Relaxed structures from a DFT study of an adlayer of NH2 on Al-terminated D023-ZrAl3(110)

They can include metastable forms and reference structures, such as a clean host or a free molecule. Learned potentials proposed many of the starting structures, and made any amorphous part.

A slab (Al66H30N15Zr18), relaxed in rev-vdW-DF2 with the first 48 atoms held:
129
Lattice="12.1265 0 0 -0.2084 12.1247 0 0 0 25" pbc="T T F"
Al 6.063 0 6
Al 0.993 1.01 6
Al 8.05 2.021 6
Al 2.979 3.031 6
Al 10.036 4.042 6
Al 4.966 5.052 6
Al -0.104 6.062 6
Al 6.952 7.073 6
Al 1.882 8.083 6
Al 8.938 9.094 6
Al 3.869 10.104 6
Al 10.925 11.114 6
Al 3.529 0.505 7.417
Zr 10.662 1.439 7.417
Zr 5.437 2.602 7.417
Al 0.444 3.537 7.417
Al 7.502 4.546 7.417
Zr 2.508 5.481 7.417
Zr 9.41 6.644 7.417
Al 4.416 7.579 7.417
Al 11.474 8.588 7.417
Zr 6.481 9.523 7.417
Zr 1.256 10.685 7.417
Al 8.389 11.62 7.417
Al 6.063 0 8.834
Al 0.993 1.01 8.834
Al 8.05 2.021 8.834
Al 2.979 3.031 8.834
Al 10.036 4.042 8.834
Al 4.966 5.052 8.834
Al -0.104 6.062 8.834
Al 6.952 7.073 8.834
Al 1.882 8.083 8.834
Al 8.938 9.094 8.834
Al 3.869 10.104 8.834
Al 10.925 11.114 8.834
Zr 3.451 0.581 10.25
Al 10.584 1.516 10.25
Al 5.515 2.525 10.25
Zr 0.522 3.46 10.25
Zr 7.423 4.623 10.25
Al 2.43 5.558 10.25
Al 9.488 6.567 10.25
Zr 4.495 7.502 10.25
Zr 11.396 8.665 10.25
Al 6.403 9.599 10.25
Al 1.334 10.608 10.25
Zr 8.467 11.543 10.25
Al 10.035 4.039 11.647
Al 1.882 8.081 11.647
Al 5.854 12.122 11.647
Al 1.023 1.042 11.705
Al 2.986 3.036 11.675
Al 4.996 5.084 11.705
Al 6.959 7.077 11.675
Al 8.968 9.125 11.705
Al 10.931 11.119 11.675
Al 8.036 2.007 11.775
Al 12.009 6.049 11.775
Al 3.856 10.09 11.775
Zr 10.712 1.431 12.984
Zr 5.386 2.663 13.043
Zr 2.558 5.474 12.984
Zr 9.36 6.703 13.042
Zr 6.531 9.514 12.984
Zr 1.206 10.745 13.042
Al 3.49 0.583 13.182
Al 0.482 3.514 13.242
Al 7.463 4.624 13.182
Al 4.455 7.555 13.243
Al 11.436 8.665 13.182
Al 8.428 11.596 13.243
Al 6.058 0.019 14.351
Al 10.031 4.061 14.352
Al 1.878 8.102 14.352
Al 3.002 3.17 14.746
Al 6.976 7.209 14.747
Al 10.949 11.251 14.747
Al 0.894 0.912 14.793
H 9.157 1.543 14.788
Al 4.868 4.953 14.794
H 1.008 5.582 14.794
Al 8.841 8.993 14.793
H 4.973 9.626 14.785
N 9.118 2.506 15.224
N 0.967 6.546 15.226
N 4.937 10.588 15.222
Al 7.132 2.704 15.425
Al 11.107 6.744 15.425
Al 2.951 10.787 15.425
N 2.05 1.974 15.887
N 6.023 6.015 15.889
N 9.997 10.055 15.888
N 6.711 0.831 16.017
N 10.684 4.872 16.018
N 2.527 8.916 16.019
H 9.57 2.384 16.145
H 1.417 6.429 16.148
H 5.388 10.464 16.143
N 11.849 0.259 16.264
N 3.691 4.304 16.262
N 7.665 8.345 16.262
H 2.694 1.33 16.407
H 6.665 5.371 16.411
H 10.641 9.412 16.408
H 7.477 0.341 16.505
H 11.45 4.382 16.506
H 3.291 8.427 16.512
H 1.506 2.489 16.589
H 5.478 6.531 16.59
H 9.453 10.571 16.59
H 5.931 0.901 16.688
H 11.19 0.93 16.677
H 9.904 4.942 16.689
H 3.033 4.978 16.672
H 1.744 8.987 16.686
H 7.006 9.017 16.673
H 4.114 3.782 17.043
H 8.09 7.824 17.044
H -0.059 11.861 17.042
N 7.227 3.667 17.056
N 11.202 7.709 17.055
N 3.048 11.753 17.053
H 7.999 3.405 17.676
H 6.396 3.689 17.654
H 11.973 7.444 17.676
H 10.371 7.731 17.652
H 3.821 11.492 17.674
H 2.219 11.776 17.652

A slab (Al66H30N15Zr18), relaxed in rev-vdW-DF2 with the first 48 atoms held:
129
Lattice="12.1265 0 0 -0.2084 12.1247 0 0 0 25" pbc="T T F"
Al 6.063 0 6
Al 0.993 1.01 6
Al 8.05 2.021 6
Al 2.979 3.031 6
Al 10.036 4.042 6
Al 4.966 5.052 6
Al -0.104 6.062 6
Al 6.952 7.073 6
Al 1.882 8.083 6
Al 8.938 9.094 6
Al 3.869 10.104 6
Al 10.925 11.114 6
Al 3.529 0.505 7.417
Zr 10.662 1.439 7.417
Zr 5.437 2.602 7.417
Al 0.444 3.537 7.417
Al 7.502 4.546 7.417
Zr 2.508 5.481 7.417
Zr 9.41 6.644 7.417
Al 4.416 7.579 7.417
Al 11.474 8.588 7.417
Zr 6.481 9.523 7.417
Zr 1.256 10.685 7.417
Al 8.389 11.62 7.417
Al 6.063 0 8.834
Al 0.993 1.01 8.834
Al 8.05 2.021 8.834
Al 2.979 3.031 8.834
Al 10.036 4.042 8.834
Al 4.966 5.052 8.834
Al -0.104 6.062 8.834
Al 6.952 7.073 8.834
Al 1.882 8.083 8.834
Al 8.938 9.094 8.834
Al 3.869 10.104 8.834
Al 10.925 11.114 8.834
Zr 3.451 0.581 10.25
Al 10.584 1.516 10.25
Al 5.515 2.525 10.25
Zr 0.522 3.46 10.25
Zr 7.423 4.623 10.25
Al 2.43 5.558 10.25
Al 9.488 6.567 10.25
Zr 4.495 7.502 10.25
Zr 11.396 8.665 10.25
Al 6.403 9.599 10.25
Al 1.334 10.608 10.25
Zr 8.467 11.543 10.25
Al 8.031 2.002 11.641
Al 3.035 3.095 11.556
Al 10.988 11.186 11.56
Al 5.824 12.111 11.646
Al 10.026 4.013 11.692
Al -0.083 6.028 11.667
Al 6.963 7.098 11.722
Al 1.876 8.055 11.673
Al 3.862 10.099 11.654
Al 1.04 1.066 11.82
Al 4.984 5.079 11.77
Al 8.983 9.151 11.775
Zr 9.42 6.627 13.002
Al 3.541 0.469 13.115
Al 0.403 3.587 13.117
Al 7.479 4.522 13.057
Al 4.433 7.598 13.1
Al 11.454 8.573 13.124
Al 8.35 11.678 13.072
Zr 10.681 1.413 13.18
Zr 5.385 2.626 13.159
Zr 2.535 5.445 13.161
Zr 6.552 9.506 13.15
Zr 1.179 10.691 13.172
Al 2.724 2.797 14.193
Al 10.588 10.857 14.208
Al 6.09 0.021 14.422
Al 8.047 2.064 14.433
Al 1.877 8.101 14.445
Al 3.903 10.093 14.431
Al 10.011 4.154 14.518
Al 11.886 6.133 14.497
Al 4.92 4.973 14.828
Al 0.873 0.872 14.931
Al 9.01 8.593 15.111
Al 7.921 6.26 15.162
N 7.272 9.405 15.435
N 11.308 1.402 15.616
N 5.343 3.272 15.6
N 3.195 5.417 15.56
H 5.702 7.122 15.572
N 1.176 11.302 15.617
N 7.391 0.721 15.768
N 8.797 3.268 15.848
N 11.408 4.718 15.844
N 6.088 6.196 15.834
N 0.635 7.337 15.802
N 3.158 8.833 15.795
N 4.627 11.391 15.776
N 2.114 2.115 15.924
H 7.293 10.335 15.861
H 6.659 8.847 16.039
N 10.107 10.038 15.954
H 8.17 0.137 16.096
H 11.287 2.303 16.104
H 6.237 3.199 16.094
H 0.09 4.129 16.074
H 3.158 6.307 16.069
H 2.077 11.267 16.105
H 10.82 0.727 16.213
H 4.642 2.845 16.214
H 2.765 4.72 16.177
H 3.87 8.21 16.197
H 0.501 10.826 16.224
H 4.004 12.106 16.173
H 0.019 8.019 16.259
H 8.161 3.861 16.4
H 2.782 1.583 16.5
H 9.313 2.709 16.542
H 10.908 9.654 16.473
H 6.941 1.118 16.606
H 1.598 2.723 16.574
H 1.111 6.821 16.553
H 2.676 9.273 16.592
H 9.555 10.571 16.641
H 5.085 10.93 16.576
H 11.024 5.071 16.734
N 8.75 7.221 16.682
H 5.965 6.082 16.851
H 9.666 6.835 16.932
H 8.284 7.498 17.559

A slab (Al66H30N15Zr18), relaxed in rev-vdW-DF2 with the first 48 atoms held:
129
Lattice="12.1265 0 0 -0.2084 12.1247 0 0 0 25" pbc="T T F"
Al 6.063 0 6
Al 0.993 1.01 6
Al 8.05 2.021 6
Al 2.979 3.031 6
Al 10.036 4.042 6
Al 4.966 5.052 6
Al -0.104 6.062 6
Al 6.952 7.073 6
Al 1.882 8.083 6
Al 8.938 9.094 6
Al 3.869 10.104 6
Al 10.925 11.114 6
Al 3.529 0.505 7.417
Zr 10.662 1.439 7.417
Zr 5.437 2.602 7.417
Al 0.444 3.537 7.417
Al 7.502 4.546 7.417
Zr 2.508 5.481 7.417
Zr 9.41 6.644 7.417
Al 4.416 7.579 7.417
Al 11.474 8.588 7.417
Zr 6.481 9.523 7.417
Zr 1.256 10.685 7.417
Al 8.389 11.62 7.417
Al 6.063 0 8.834
Al 0.993 1.01 8.834
Al 8.05 2.021 8.834
Al 2.979 3.031 8.834
Al 10.036 4.042 8.834
Al 4.966 5.052 8.834
Al -0.104 6.062 8.834
Al 6.952 7.073 8.834
Al 1.882 8.083 8.834
Al 8.938 9.094 8.834
Al 3.869 10.104 8.834
Al 10.925 11.114 8.834
Zr 3.451 0.581 10.25
Al 10.584 1.516 10.25
Al 5.515 2.525 10.25
Zr 0.522 3.46 10.25
Zr 7.423 4.623 10.25
Al 2.43 5.558 10.25
Al 9.488 6.567 10.25
Zr 4.495 7.502 10.25
Zr 11.396 8.665 10.25
Al 6.403 9.599 10.25
Al 1.334 10.608 10.25
Zr 8.467 11.543 10.25
Al 10.946 11.119 11.649
Al 1.016 1.013 11.722
Al 8.05 2.012 11.678
Al 2.998 3.039 11.658
Al 10.018 4.056 11.692
Al 4.977 5.064 11.73
Al 12.007 6.056 11.678
Al 6.967 7.072 11.653
Al 1.846 8.071 11.652
Al 8.958 9.091 11.725
Al 3.827 10.073 11.664
Al 5.823 12.109 11.665
Zr 10.661 1.399 12.987
Zr 5.443 2.584 12.982
Zr 6.485 9.498 12.979
Al 3.552 0.493 13.07
Al 4.423 7.557 13.071
Al 8.395 11.574 13.111
Al 0.549 3.418 13.194
Al 7.421 4.609 13.207
Zr 2.595 5.377 13.186
Zr 9.321 6.698 13.175
Al 11.408 8.698 13.178
Zr 1.173 10.781 13.204
Al -0.041 6.035 14.389
Al 1.931 8.134 14.378
Al 3.984 10.169 14.414
Al 7.981 2.026 14.501
Al 10.049 3.889 14.453
Al 5.983 11.997 14.499
Al 3.161 2.595 14.706
Al 6.518 7.178 14.701
Al 10.516 11.327 14.771
Al 0.489 1.033 15.122
Al 4.988 4.497 15.107
Al 8.456 8.98 15.078
N 3.32 5.47 15.476
N 9.4 7.297 15.469
N 1.308 11.513 15.463
N 11.223 4.859 15.716
N 0.716 7.32 15.715
N 3.198 8.903 15.717
N 7.396 0.68 15.848
N 8.797 3.241 15.848
H 3.443 6.43 15.807
N 4.555 11.511 15.806
H 2.268 11.626 15.796
H 10.334 7.438 15.862
N 1.722 2.222 16.02
N 6.126 5.752 16.034
H 4.218 0.212 16.086
H 8.901 6.693 16.132
H 0.107 8.034 16.139
H 3.926 8.31 16.139
N 9.65 10.123 16.072
H 0.842 10.894 16.136
H 8.134 0.082 16.233
H 11.838 4.224 16.237
H 2.725 5.008 16.173
H 1.302 3.127 16.258
N 4.426 3.085 16.337
H 8.156 3.89 16.321
H 7.027 5.352 16.318
N 7.021 8.446 16.297
H 6.281 9.153 16.347
N 11.314 0.415 16.419
H 5.119 2.335 16.399
H 10.671 5.364 16.421
H 1.193 6.838 16.491
H 2.706 9.366 16.494
H 10.502 1.021 16.563
H 6.911 1.112 16.645
H 9.289 2.729 16.594
H 10.344 9.58 16.604
H 4.921 11.079 16.666
H 9.159 10.684 16.781
H 2.079 1.825 16.899
H 5.695 6.126 16.891
H 11.599 0.037 17.339
H 4.089 3.296 17.294
H 7.226 8.114 17.257

A slab (Al66H36N18Zr18), relaxed in rev-vdW-DF2 with the first 48 atoms held:
138
Lattice="12.1265 0 0 -0.2084 12.1247 0 0 0 25" pbc="T T F"
Al 6.063 0 6
Al 0.993 1.01 6
Al 8.05 2.021 6
Al 2.979 3.031 6
Al 10.036 4.042 6
Al 4.966 5.052 6
Al -0.104 6.062 6
Al 6.952 7.073 6
Al 1.882 8.083 6
Al 8.938 9.094 6
Al 3.869 10.104 6
Al 10.925 11.114 6
Al 3.529 0.505 7.417
Zr 10.662 1.439 7.417
Zr 5.437 2.602 7.417
Al 0.444 3.537 7.417
Al 7.502 4.546 7.417
Zr 2.508 5.481 7.417
Zr 9.41 6.644 7.417
Al 4.416 7.579 7.417
Al 11.474 8.588 7.417
Zr 6.481 9.523 7.417
Zr 1.256 10.685 7.417
Al 8.389 11.62 7.417
Al 6.063 0 8.834
Al 0.993 1.01 8.834
Al 8.05 2.021 8.834
Al 2.979 3.031 8.834
Al 10.036 4.042 8.834
Al 4.966 5.052 8.834
Al -0.104 6.062 8.834
Al 6.952 7.073 8.834
Al 1.882 8.083 8.834
Al 8.938 9.094 8.834
Al 3.869 10.104 8.834
Al 10.925 11.114 8.834
Zr 3.451 0.581 10.25
Al 10.584 1.516 10.25
Al 5.515 2.525 10.25
Zr 0.522 3.46 10.25
Zr 7.423 4.623 10.25
Al 2.43 5.558 10.25
Al 9.488 6.567 10.25
Zr 4.495 7.502 10.25
Zr 11.396 8.665 10.25
Al 6.403 9.599 10.25
Al 1.334 10.608 10.25
Zr 8.467 11.543 10.25
Al 6.078 0.021 11.619
Al 10.05 4.062 11.619
Al 1.897 8.104 11.619
Al 1.028 1.024 11.672
Al 8.029 2.045 11.748
Al 2.986 3.026 11.724
Al 5.001 5.065 11.673
Al 12.002 6.086 11.748
Al 6.959 7.067 11.724
Al 8.973 9.107 11.672
Al 3.848 10.128 11.748
Al 10.931 11.109 11.724
Zr 10.745 1.473 12.98
Zr 2.591 5.514 12.98
Zr 6.563 9.556 12.981
Al 0.489 3.62 13.138
Al 4.461 7.662 13.137
Al 8.434 11.703 13.137
Al 3.446 0.568 13.21
Zr 5.363 2.689 13.154
Al 7.419 4.609 13.21
Zr 9.336 6.73 13.154
Al 11.392 8.651 13.21
Zr 1.183 10.772 13.154
Al 6.133 0.03 14.286
Al 10.106 4.072 14.286
Al 1.952 8.114 14.286
Al 0.812 1.406 14.712
H 9.231 1.574 14.73
Al 4.782 5.45 14.713
H 1.078 5.616 14.732
Al 8.754 9.491 14.713
H 5.05 9.657 14.731
Al 3.134 3.388 14.973
Al 7.105 7.43 14.974
Al 11.079 11.47 14.973
N 9.198 2.551 15.156
N 1.044 6.594 15.157
N 5.016 10.635 15.156
Al 7.197 2.653 15.371
Al 11.17 6.694 15.37
Al 3.016 10.735 15.37
N 4.966 2.606 15.598
N 8.936 6.647 15.597
N 0.782 10.687 15.597
N 7.024 0.738 15.931
N 10.996 4.78 15.931
N 2.842 8.821 15.932
H 7.923 0.254 16.048
H 4.705 1.688 15.973
N 2.077 2.145 15.967
H 11.895 4.295 16.049
H 8.675 5.729 15.972
N 6.048 6.187 15.967
H 0.522 9.769 15.972
N 10.021 10.229 15.968
H 9.583 2.43 16.104
H 1.429 6.474 16.104
H 3.741 8.336 16.05
H 5.401 10.515 16.104
N 11.715 0.76 16.29
N 3.559 4.801 16.292
N 7.532 8.843 16.292
H 2.621 1.356 16.399
H 11.037 1.516 16.402
H 5.089 3.209 16.416
H 6.592 5.398 16.399
H 2.88 5.555 16.404
H 9.063 7.249 16.415
H 10.565 9.439 16.399
H 6.854 9.597 16.406
H 0.908 11.289 16.416
H 1.581 2.61 16.736
H 5.553 6.652 16.738
H 9.526 10.694 16.738
H 6.53 0.654 16.831
H 10.503 4.696 16.832
H 2.348 8.738 16.831
N 7.326 3.708 16.956
N 11.297 7.75 16.956
N 3.144 11.791 16.956
H 12.063 0.543 17.242
H 3.908 4.585 17.243
H 7.881 8.625 17.243
H 8.252 3.741 17.392
H 0.098 7.785 17.39
H 4.07 11.822 17.392
H 6.677 3.557 17.735
H 10.65 7.596 17.735
H 2.495 11.639 17.735

A slab (Al66H36N18Zr18), relaxed in rev-vdW-DF2 with the first 48 atoms held:
138
Lattice="12.1265 0 0 -0.2084 12.1247 0 0 0 25" pbc="T T F"
Al 6.063 0 6
Al 0.993 1.01 6
Al 8.05 2.021 6
Al 2.979 3.031 6
Al 10.036 4.042 6
Al 4.966 5.052 6
Al -0.104 6.062 6
Al 6.952 7.073 6
Al 1.882 8.083 6
Al 8.938 9.094 6
Al 3.869 10.104 6
Al 10.925 11.114 6
Al 3.529 0.505 7.417
Zr 10.662 1.439 7.417
Zr 5.437 2.602 7.417
Al 0.444 3.537 7.417
Al 7.502 4.546 7.417
Zr 2.508 5.481 7.417
Zr 9.41 6.644 7.417
Al 4.416 7.579 7.417
Al 11.474 8.588 7.417
Zr 6.481 9.523 7.417
Zr 1.256 10.685 7.417
Al 8.389 11.62 7.417
Al 6.063 0 8.834
Al 0.993 1.01 8.834
Al 8.05 2.021 8.834
Al 2.979 3.031 8.834
Al 10.036 4.042 8.834
Al 4.966 5.052 8.834
Al -0.104 6.062 8.834
Al 6.952 7.073 8.834
Al 1.882 8.083 8.834
Al 8.938 9.094 8.834
Al 3.869 10.104 8.834
Al 10.925 11.114 8.834
Zr 3.451 0.581 10.25
Al 10.584 1.516 10.25
Al 5.515 2.525 10.25
Zr 0.522 3.46 10.25
Zr 7.423 4.623 10.25
Al 2.43 5.558 10.25
Al 9.488 6.567 10.25
Zr 4.495 7.502 10.25
Zr 11.396 8.665 10.25
Al 6.403 9.599 10.25
Al 1.334 10.608 10.25
Zr 8.467 11.543 10.25
Al 6.055 0.002 11.619
Al 10.03 4.064 11.626
Al 1.003 1.061 11.704
Al 8.022 1.973 11.711
Al 2.987 3.02 11.739
Al 5.006 5.039 11.694
Al 6.948 7.051 11.722
Al 1.906 8.105 11.713
Al 8.945 9.072 11.668
Al 10.894 11.109 11.733
Al -0.101 6.086 11.776
Al 3.848 10.116 11.793
Zr 10.684 1.501 12.977
Zr 2.621 5.516 12.963
Zr 6.553 9.516 12.956
Al 3.495 0.528 13.096
Zr 5.367 2.618 13.135
Al 7.531 4.4 13.085
Al 4.464 7.665 13.117
Zr 1.196 10.812 13.068
Al 8.42 11.639 13.143
Al 0.447 3.706 13.153
Zr 9.304 6.64 13.217
Al 11.363 8.503 13.168
Al 6.185 0.005 14.313
Al 10.22 4.039 14.404
N 0.393 8.842 14.71
Al 8.813 9.221 14.651
H 9.389 1.402 14.789
Al 1.818 7.527 14.788
Al 10.974 11.646 14.803
H 0.821 9.815 14.933
Al 2.89 3.462 15.002
H 5.39 9.665 15.031
Al 6.694 7.557 15.101
Al 3.168 10.519 15.097
N 9.327 2.409 15.161
Al 4.072 5.799 15.193
Al 7.402 2.669 15.292
N 5.087 10.638 15.32
Al 1.514 0.353 15.437
N 4.568 2.589 15.401
H 7.84 5.34 15.399
N 8.116 6.324 15.407
H 11.906 8.747 15.54
H 0.69 2.607 15.581
Al 10.91 6.512 15.627
H 4.448 1.612 15.669
H 1.012 5.441 15.717
N 1.626 2.252 15.85
N 9.991 10.287 15.765
N 6.956 0.841 15.964
N 0.708 6.386 15.989
H 9.769 2.316 16.086
H 5.122 3.05 16.139
N 2.778 8.781 16.054
H 7.79 0.328 16.28
N 10.539 4.677 16.288
H 8.547 6.507 16.322
N 5.434 6.623 16.303
N 7.585 8.805 16.324
H 5.356 10.705 16.315
H 10.521 9.628 16.368
H 9.394 10.806 16.424
H 3.655 8.437 16.459
H 7.149 9.714 16.497
N 12.025 0.146 16.576
N 3.285 4.667 16.634
N 2.713 11.753 16.634
H 6.324 0.884 16.777
H 11.313 4.255 16.817
H 5.904 5.867 16.821
H 1.708 2.353 16.871
N 7.055 3.559 16.931
H 9.695 4.545 16.86
H 2.157 8.948 16.86
H 3.644 0.276 16.972
H 11.681 0.992 17.044
H 0.85 6.49 17.004
H 5.027 7.219 17.035
H 7.375 4.503 17.147
H 2.509 5.154 17.09
N 10.682 7.71 17.099
H 7.892 8.454 17.248
H 11.798 11.523 17.278
H 3.872 4.27 17.381
H 9.767 8.054 17.391
H 2.328 11.313 17.477
H 7.177 3.012 17.789
H 11.147 7.405 17.961

A slab (Al66H36N18Zr18), relaxed in rev-vdW-DF2 with the first 48 atoms held:
138
Lattice="12.1265 0 0 -0.2084 12.1247 0 0 0 25" pbc="T T F"
Al 6.063 0 6
Al 0.993 1.01 6
Al 8.05 2.021 6
Al 2.979 3.031 6
Al 10.036 4.042 6
Al 4.966 5.052 6
Al -0.104 6.062 6
Al 6.952 7.073 6
Al 1.882 8.083 6
Al 8.938 9.094 6
Al 3.869 10.104 6
Al 10.925 11.114 6
Al 3.529 0.505 7.417
Zr 10.662 1.439 7.417
Zr 5.437 2.602 7.417
Al 0.444 3.537 7.417
Al 7.502 4.546 7.417
Zr 2.508 5.481 7.417
Zr 9.41 6.644 7.417
Al 4.416 7.579 7.417
Al 11.474 8.588 7.417
Zr 6.481 9.523 7.417
Zr 1.256 10.685 7.417
Al 8.389 11.62 7.417
Al 6.063 0 8.834
Al 0.993 1.01 8.834
Al 8.05 2.021 8.834
Al 2.979 3.031 8.834
Al 10.036 4.042 8.834
Al 4.966 5.052 8.834
Al -0.104 6.062 8.834
Al 6.952 7.073 8.834
Al 1.882 8.083 8.834
Al 8.938 9.094 8.834
Al 3.869 10.104 8.834
Al 10.925 11.114 8.834
Zr 3.451 0.581 10.25
Al 10.584 1.516 10.25
Al 5.515 2.525 10.25
Zr 0.522 3.46 10.25
Zr 7.423 4.623 10.25
Al 2.43 5.558 10.25
Al 9.488 6.567 10.25
Zr 4.495 7.502 10.25
Zr 11.396 8.665 10.25
Al 6.403 9.599 10.25
Al 1.334 10.608 10.25
Zr 8.467 11.543 10.25
Al 6.078 0.021 11.618
Al 10.051 4.062 11.618
Al 1.897 8.103 11.618
Al 1.028 1.023 11.673
Al 8.029 2.045 11.748
Al 2.985 3.025 11.724
Al 5 5.064 11.672
Al 12.002 6.086 11.748
Al 6.958 7.067 11.725
Al 8.973 9.107 11.673
Al 3.848 10.127 11.748
Al 10.931 11.108 11.725
Zr 10.743 1.472 12.981
Zr 2.591 5.513 12.981
Zr 6.563 9.556 12.981
Al 0.488 3.619 13.138
Al 4.462 7.66 13.139
Al 8.434 11.703 13.138
Al 3.446 0.566 13.21
Zr 5.363 2.688 13.154
Al 7.419 4.608 13.21
Zr 9.336 6.73 13.153
Al 11.392 8.649 13.21
Zr 1.182 10.771 13.153
Al 6.134 0.029 14.286
Al 10.105 4.07 14.285
Al 1.954 8.112 14.286
Al 0.807 1.407 14.713
H 9.235 1.572 14.734
Al 4.784 5.445 14.711
H 1.08 5.613 14.732
Al 8.752 9.491 14.714
H 5.053 9.656 14.734
Al 3.133 3.385 14.973
Al 7.105 7.429 14.972
Al 11.079 11.468 14.972
N 9.198 2.55 15.157
N 1.045 6.591 15.156
N 5.016 10.635 15.157
Al 7.198 2.65 15.37
Al 11.171 6.693 15.369
Al 3.016 10.734 15.371
N 4.964 2.6 15.596
N 8.938 6.646 15.595
N 0.785 10.685 15.597
N 7.026 0.736 15.93
N 10.996 4.779 15.929
N 2.845 8.819 15.931
H 7.925 0.252 16.043
H 4.703 1.681 15.969
N 2.075 2.144 15.967
H 11.895 4.294 16.047
H 8.677 5.729 15.971
N 6.05 6.184 15.966
H 3.745 8.336 16.047
H 0.523 9.767 15.972
N 10.022 10.226 15.966
H 9.582 2.433 16.105
H 1.43 6.472 16.104
H 5.4 10.517 16.105
N 11.714 0.756 16.291
N 3.562 4.798 16.291
N 7.532 8.841 16.292
H 2.618 1.354 16.398
H 11.031 1.507 16.402
H 5.088 3.2 16.417
H 6.595 5.396 16.396
H 2.882 5.552 16.401
H 9.063 7.249 16.413
H 10.565 9.435 16.396
H 6.85 9.592 16.403
H 0.907 11.287 16.416
H 1.58 2.608 16.738
H 5.553 6.647 16.737
H 9.528 10.69 16.739
H 6.535 0.651 16.831
H 10.503 4.695 16.829
H 2.353 8.734 16.831
N 7.326 3.705 16.955
N 11.299 7.747 16.955
N 3.144 11.79 16.956
H 12.06 0.539 17.243
H 3.909 4.581 17.242
H 7.88 8.624 17.244
H 8.253 3.739 17.391
H 0.099 7.782 17.39
H 4.071 11.828 17.389
H 6.677 3.556 17.735
H 10.651 7.593 17.734
H 2.498 11.635 17.737

A slab (Al66H36N18Zr18), relaxed in rev-vdW-DF2 with the first 48 atoms held:
138
Lattice="12.1265 0 0 -0.2084 12.1247 0 0 0 25" pbc="T T F"
Al 6.063 0 6
Al 0.993 1.01 6
Al 8.05 2.021 6
Al 2.979 3.031 6
Al 10.036 4.042 6
Al 4.966 5.052 6
Al -0.104 6.062 6
Al 6.952 7.073 6
Al 1.882 8.083 6
Al 8.938 9.094 6
Al 3.869 10.104 6
Al 10.925 11.114 6
Al 3.529 0.505 7.417
Zr 10.662 1.439 7.417
Zr 5.437 2.602 7.417
Al 0.444 3.537 7.417
Al 7.502 4.546 7.417
Zr 2.508 5.481 7.417
Zr 9.41 6.644 7.417
Al 4.416 7.579 7.417
Al 11.474 8.588 7.417
Zr 6.481 9.523 7.417
Zr 1.256 10.685 7.417
Al 8.389 11.62 7.417
Al 6.063 0 8.834
Al 0.993 1.01 8.834
Al 8.05 2.021 8.834
Al 2.979 3.031 8.834
Al 10.036 4.042 8.834
Al 4.966 5.052 8.834
Al -0.104 6.062 8.834
Al 6.952 7.073 8.834
Al 1.882 8.083 8.834
Al 8.938 9.094 8.834
Al 3.869 10.104 8.834
Al 10.925 11.114 8.834
Zr 3.451 0.581 10.25
Al 10.584 1.516 10.25
Al 5.515 2.525 10.25
Zr 0.522 3.46 10.25
Zr 7.423 4.623 10.25
Al 2.43 5.558 10.25
Al 9.488 6.567 10.25
Zr 4.495 7.502 10.25
Zr 11.396 8.665 10.25
Al 6.403 9.599 10.25
Al 1.334 10.608 10.25
Zr 8.467 11.543 10.25
Al 6.073 0.028 11.61
Al 10.059 4.065 11.637
Al 8.918 9.057 11.607
Al 1.02 1.054 11.693
Al 8.037 2.05 11.736
Al 2.991 3.027 11.711
Al 4.988 5.051 11.668
Al 1.913 8.111 11.692
Al 3.854 10.122 11.736
Al 10.896 11.089 11.743
Al 12.021 6.067 11.773
Al 6.927 7.041 11.786
Zr 10.732 1.463 12.998
Zr 2.576 5.489 12.966
Zr 6.53 9.563 13.023
Zr 1.23 10.805 13.044
Al 3.498 0.541 13.073
Al 4.433 7.661 13.144
Al 8.381 11.726 13.098
Zr 5.349 2.673 13.179
Al 0.49 3.57 13.212
Al 7.416 4.578 13.225
Zr 9.359 6.668 13.19
Al 11.361 8.604 13.176
Al 6.167 0.064 14.296
Al 8.897 9.344 14.3
Al 10.132 4.063 14.367
H 4.87 9.761 14.499
Al 2.05 7.963 14.555
Al 4.803 5.379 14.683
N 0.448 9.049 14.707
Al 0.858 0.899 14.819
H 9.388 1.528 14.889
Al 10.64 11.575 14.891
Al 2.962 3.392 14.99
H 1.247 5.467 14.981
H 0.717 10.065 14.976
N 5.049 10.652 15.066
N 9.264 2.519 15.256
Al 3.108 10.911 15.333
Al 7.322 2.676 15.354
N 1.092 6.429 15.394
Al 11.237 6.538 15.38
Al 6.915 7.837 15.396
N 4.618 2.426 15.465
N 8.614 6.846 15.587
H -0.087 8.815 15.572
H 4.37 1.491 15.816
N 9.77 10.097 15.855
H 5.497 10.275 15.926
N 6.959 0.794 15.955
N 1.812 2.177 15.951
H 8.418 5.923 15.999
N 5.884 6.304 15.976
N 2.877 8.969 16.015
N 10.84 4.75 16.113
H 7.816 0.289 16.214
H 9.718 2.471 16.18
H 5.018 2.904 16.278
N 3.573 4.719 16.295
H 9.103 7.372 16.315
H 3.816 8.687 16.331
N 11.909 0.145 16.419
H 6.508 5.604 16.422
H 1.389 6.321 16.376
H 10.412 9.45 16.357
H 1.097 2.678 16.489
H 11.651 4.244 16.49
H 3.034 5.564 16.491
H 2.393 1.656 16.628
H 9.121 10.466 16.561
H 5.24 6.611 16.714
H 6.334 0.755 16.771
N 7.262 3.746 16.927
H 10.14 4.789 16.866
N 11.242 7.706 16.926
H 2.294 8.999 16.864
N 3.232 11.893 16.945
H 11.419 0.824 17.018
N 6.562 8.845 16.974
H 0.029 11.601 17.056
H 3.95 4.397 17.202
H 7.088 9.698 17.178
H 6.406 3.834 17.483
H -0.041 7.61 17.501
H 2.388 11.984 17.518
H 7.976 3.467 17.611
H 10.473 7.687 17.603
H 3.958 11.549 17.582
H 6.422 8.369 17.871
